| crystal | space group | case | method | remark | result |
|---|---|---|---|---|---|
| Al3Ti | I4/mmm | Al-Ti divacancy, D022 structure | r2SCAN | not checked against measurements; uses lower magnetic states in which it wasn't relaxed | migration volume (in the basal plane) 1.3 Å³; Vineyard attempt frequency (in the basal plane) 20 THz; magnitude of the saddle's imaginary frequency (in the basal plane) 3.5 THz |
| RhSi | Pnma, No. 62 | Si_Rh-V_Rh pair | r2SCAN | not checked against measurements; a lower path may exist | migration volume (along a) 5.8 Å³; Vineyard attempt frequency (along a) 40 THz; magnitude of the saddle's imaginary frequency (along a) 2.8 THz |
| Rh2Si | Pnma, No. 62 | V_Rh-V_Si divacancy | r2SCAN | not checked against measurements; a lower path may exist | migration volume (along c) -0.6 Å³; Vineyard attempt frequency (along c) 85 THz; magnitude of the saddle's imaginary frequency (along c) 3.4 THz |
| Ta2Si | I4/mcm | Ta vacancy | r2SCAN | not checked against measurements | migration volume (along c) 3.3 Å³; Vineyard attempt frequency (along c) 5.4 THz; magnitude of the saddle's imaginary frequency (along c) 2.4 THz |
| Al3Ni | Pnma, No. 62 | nickel monovacancy (V_{Ni}) | r2SCAN | not checked against measurements; a lower path may exist | migration volume (along c) 7.2 Å³; Vineyard attempt frequency (along c) 68 THz; magnitude of the saddle's imaginary frequency (along c) 3.2 THz |
| Al3Ta | I4/mmm, No. 139 | native aluminum interstitial (Al_{i}), Al3Ti-type structure | r2SCAN | not checked against measurements | migration volume (in the basal plane) 3.4 Å³; Vineyard attempt frequency (in the basal plane) 3.2 THz; magnitude of the saddle's imaginary frequency (in the basal plane) 3.8 THz |
| IrSi | Pnma, No. 62 | Ir_Si-V_Si pair | r2SCAN | not checked against measurements; the perfect crystal would probably distort at 0 K; a lower path may exist; the crystal distorts easily, so it may depend on the cell | migration volume (along a) 5.2 Å³; Vineyard attempt frequency (along a) 2.9 THz; magnitude of the saddle's imaginary frequency (along a) 2.7 THz |
| Si3W5 | I4/mcm, No. 140 | native silicon interstitial (Si_{i}) | r2SCAN | not checked against measurements | migration volume (in the basal plane) 4.5 Å³; Vineyard attempt frequency (in the basal plane) 14 THz; magnitude of the saddle's imaginary frequency (in the basal plane) 2.4 THz |
| Ru2Si | Pnma, No. 62 | ruthenium monovacancy (V_{Ru}) | r2SCAN | not checked against measurements | migration volume (along c) 3.5 Å³; Vineyard attempt frequency (along c) 3.2 THz; magnitude of the saddle's imaginary frequency (along c) 3.7 THz |
| AlCu | C2/m, No. 12 | copper monovacancy (V_{Cu}), angle between the a and c axes of 125° | r2SCAN | not checked against measurements | migration volume (along b) 2.6 Å³; Vineyard attempt frequency (along b) 22 THz; magnitude of the saddle's imaginary frequency (along b) 3.3 THz |
| CoSi | P213 | interstitial Si | r2SCAN | not checked against measurements; its lowest form is Si on Co's site plus Co interstitial | migration volume 0.0 Å³; Vineyard attempt frequency 53 THz; magnitude of the saddle's imaginary frequency 2.5 THz |
| Al5W | P6_322, No. 182 | W_Al-V_Al pair | r2SCAN | not checked against measurements; a lower path may exist | migration volume (along c) 0.7 Å³; Vineyard attempt frequency (along c) 6.0 THz; magnitude of the saddle's imaginary frequency (along c) 1.7 THz |
| Al3Y | P6_3/mmc, No. 194 | aluminum monovacancy (V_{Al}) | r2SCAN | not checked against measurements | migration volume (in the basal plane) 6.9 Å³; Vineyard attempt frequency (in the basal plane) 24 THz; magnitude of the saddle's imaginary frequency (in the basal plane) 4.7 THz |
| YSi | Cmcm | interstitial Y | r2SCAN | not checked against measurements | migration volume (along b) 13.1 Å³; Vineyard attempt frequency (along b) 16 THz; magnitude of the saddle's imaginary frequency (along b) 1.1 THz |
| NiSi | Pnma, No. 62 | Ni_Si-V_Si pair | r2SCAN | not checked against measurements; its lowest form is Ni vacancy plus 2 × Ni on Si's site; a lower path may exist; uses lower magnetic states in which it wasn't relaxed | migration volume (along a) 9.0 Å³; Vineyard attempt frequency (along a) 0.30 THz; magnitude of the saddle's imaginary frequency (along a) 1.9 THz |
| HfSi | Pnma, No. 62 | hafnium monovacancy (V_{Hf}) | r2SCAN | not checked against measurements; a lower path may exist | migration volume (along a) 9.7 Å³; Vineyard attempt frequency (along a) 13 THz; magnitude of the saddle's imaginary frequency (along a) 2.4 THz |
| Si2Ta | P6_222, No. 180 | Si_Ta-V_Ta pair | r2SCAN | not checked against measurements; a lower path may exist | migration volume (along c) 11.8 Å³; Vineyard attempt frequency (along c) 14 THz; magnitude of the saddle's imaginary frequency (along c) 1.8 THz |
| LuSi | Cmcm, No. 63 | native lutetium interstitial (Lu_{i}) | r2SCAN | not checked against measurements; its lowest form is Lu on Si's site plus Si interstitial | migration volume (along c) 4.7 Å³; Vineyard attempt frequency (along c) 2.3 THz; magnitude of the saddle's imaginary frequency (along c) 1.9 THz |
| SiZr | Cmcm, No. 63 | zirconium monovacancy (V_{Zr}) | r2SCAN | not checked against measurements; a lower path may exist | migration volume (along a) 6.1 Å³; Vineyard attempt frequency (along a) 25 THz; magnitude of the saddle's imaginary frequency (along a) 2.7 THz |
| AlAu | P2_1/m, No. 11 | gold monovacancy (V_{Au}), angle between the a and c axes of 92° | r2SCAN | not checked against measurements; a lower path may exist; the path runs obliquely to this direction | migration volume (across (100)) 5.1 Å³; Vineyard attempt frequency (across (100)) 16 THz; magnitude of the saddle's imaginary frequency (across (100)) 1.6 THz |
| ScSi | Cmcm | Si vacancy | r2SCAN | not checked against measurements; a lower path may exist | migration volume (along a) 15.9 Å³; Vineyard attempt frequency (along a) 19 THz; magnitude of the saddle's imaginary frequency (along a) 3.0 THz |
| LaSi2 | I4_1/amd, No. 141 | native silicon interstitial (Si_{i}) | r2SCAN | not checked against measurements; a lower path may exist | migration volume (in the basal plane) 0.1 Å³; Vineyard attempt frequency (in the basal plane) 15 THz; magnitude of the saddle's imaginary frequency (in the basal plane) 1.9 THz |
| PdSi | Pnma, No. 62 | Si_Pd-V_Pd pair | r2SCAN | not checked against measurements; a lower path may exist | migration volume (along a) 5.4 Å³; Vineyard attempt frequency (along a) 42 THz; magnitude of the saddle's imaginary frequency (along a) 2.9 THz |
| SiZr2 | I4/mcm, No. 140 | V_Zr-V_Si divacancy | r2SCAN | not checked against measurements; its lowest form is 2 × Si vacancy plus Si on Zr's site; a lower path may exist; uses lower magnetic states in which it wasn't relaxed | migration volume (in the basal plane) -2.3 Å³; Vineyard attempt frequency (in the basal plane) 27 THz; magnitude of the saddle's imaginary frequency (in the basal plane) 1.5 THz |